First-principles data

monoclinic SbOCl3 (C2/m, no. 12) by r2SCAN+D3(BJ) → mean atomic volume 22.8 Å^3/atom